{"compound": "Ga2AlAsSb2", "space_group": "P3m1", "method": "PBEsol", "formation energy from the elements [eV/atom]": -0.16}
{"compound": "InP", "system": "neutral P self-interstitial (P(i)), 32-atom supercell, P-rich conditions", "method": "PBE", "defect formation enthalpy ΔHf [eV]": 3.11}
{"compound": "NbSeTe", "space_group": "P63mc, No. 186", "method": "PBE+D3(BJ)", "calculated bandgap energy [eV]": 0.00}
{"compound": "EuGe2-type SrGe2", "system": "(11-20) surface plane, thickness t = 6.3 Å", "method": "PBE", "γ_surf [J/m^2]": 0.60}
{"compound": "tetragonal SrHfO3", "space_group": "I4/mcm", "method": "rSCAN", "remark": "doubtful: it includes the strain energy of another functional's geometry", "formation energy from the elements [eV/atom]": -3.75, "lab value": "SrHfO3 (Pnma): formation enthalpy = -426.26 kcal/mol (298 K)"}
{"compound": "ZrK2O3", "space_group": "Pnma, No. 62", "system": "neutral O self-interstitial (O(i)), 24-atom host supercell, chemical potentials taken from the elemental phases", "method": "r2SCAN", "defect formation enthalpy ΔHf [eV]": 0.14}
{"compound": "Mo2SeTe3", "space_group": "P3m1, No. 156", "system": "neutral vacant Se site (Va(Se)), 24-atom host supercell, chemical potentials taken from the elemental phases", "method": "vdW-DF", "remark": "doubtful: it includes the strain energy of another functional's geometry", "defect formation enthalpy ΔHf [eV]": 2.89}
{"compound": "Sr2Ge", "space_group": "Pnma, No. 62", "system": "(010) surface plane, thickness t = 5.1 Å", "method": "PBEsol", "mean nearest-neighbour (NN) spacing [Å]": 3.051, "separation of the film's two opposite outermost atomic planes [Å]": 2.852, "minimum interatomic distance [Å]": 3.051}
{"compound": "AlGaIn2Sb4", "space_group": "R3m, No. 160", "system": "(11-20) surface plane, thickness t = 6.8 Å", "method": "PBE", "mean nearest-neighbour (NN) spacing [Å]": 2.753, "separation of the film's two opposite outermost atomic planes [Å]": 5.303, "minimum interatomic distance [Å]": 2.669}
{"compound": "TiHgN2", "space_group": "P3m1, No. 156", "system": "(11-20) surface plane, thickness t = 5.1 Å", "method": "AM05", "γ_surf [J/m^2]": 1.25}
{"compound": "beta-InSe", "space_group": "P63/mmc, No. 194", "system": "Pb substituting for In (Pb(In)), site fraction 1/16", "method": "SevenNet-0+D3(BJ) (machine-learned potential)", "ΔE_sub [eV]": 0.53}
{"compound": "Al6GaScN8", "space_group": "F-43m, No. 216", "method": "revPBE", "remark": "doubtful: it includes the strain energy of another functional's geometry", "formation energy from the elements [eV/atom]": -1.05}
{"compound": "ZrTiAl2Sb2", "space_group": "F222", "method": "PBEsol", "remark": "doubtful: it includes the strain energy of another functional's geometry", "formation energy from the elements [eV/atom]": -0.43}
{"compound": "GeSi2N4", "space_group": "P21/m", "system": "C substituting for N (site 2 of 4), 1 in 16", "method": "LDA", "cell spin magnetic moment [μB]": 1, "maximum spin magnetic moment on a single atom [μB]": 0.730}
{"compound": "Al3NiRu2", "space_group": "Cmmm, No. 65", "system": "(010) surface plane, thickness t = 18.5 Å", "method": "PBE", "remark": "doubtful: it includes the strain energy of another functional's geometry", "γ_surf [J/m^2]": 2.19}
{"compound": "Mn2B", "space_group": "I4/mcm, No. 140", "method": "PBE", "remark": "doubtful", "average DOS within approximately ±0.2 eV of the Fermi level [states/eV per atom]": 0.872}